First-principles data

With HISS, we obtain for an O vacancy near the interface of amorphous Al2O3 on SnO(001) (7.6 Å into the SnO from interface 2, at a site bonded to 4 Sn) (remark: one site in one model; shallow levels aren't counted) a charge state with the lowest formation energy at every Fermi level in the SnO gap of 0.00 e.